DFT results

[Boltzmann transport at a constant relaxation time (r2SCAN's bands fitted to HSE06's, with spin-orbit coupling)] Bi2Sb2Te3Se3 in R3m, temperature: 600, bands: hse06: thermopower of the undoped material at 600 K = 139 uV/K
[Boltzmann transport at a constant relaxation time (r2SCAN's bands fitted to HSE06's, with spin-orbit coupling)] rhombohedral ordered PbSe0.5S0.5 in R-3m, temperature: 600, bands: hse06: thermopower of the undoped material at 600 K = -12 uV/K
[Boltzmann transport at a constant relaxation time (r2SCAN's bands fitted to HSE06's, with spin-orbit coupling)] monoclinic indium selenide In6Se7 in P21/m, temperature: 600, bands: hse06: thermopower of the undoped material at 600 K = -65 uV/K
[Boltzmann transport at a constant relaxation time (r2SCAN's bands fitted to HSE06's, with spin-orbit coupling)] Bi2Te2Se in R-3m, temperature: 600, bands: hse06: thermopower of the undoped material at 600 K = 85 uV/K
[Boltzmann transport at a constant relaxation time (r2SCAN's bands fitted to HSE06's, with spin-orbit coupling)] trigonal bismuth copper telluride BiCuTe2 in P3m1, temperature: 600, bands: hse06: thermopower of the undoped material at 600 K = 37 uV/K